Simulation summary

[vdW-DF-C09] TaTi3Si4 in Pmmm, W substituting for Ta, 1 in 4: density of states within about 0.4 eV of the Fermi level = 0.604 states/eV per atom
[DFT (PBEsol)] TiSn2S3Se3 in P3m1, trigonal, tin-site bismuth (next to 3 S and 3 Se), 25% Bi substitution: density of states within about 0.4 eV of the Fermi level = 0.244 states/eV per atom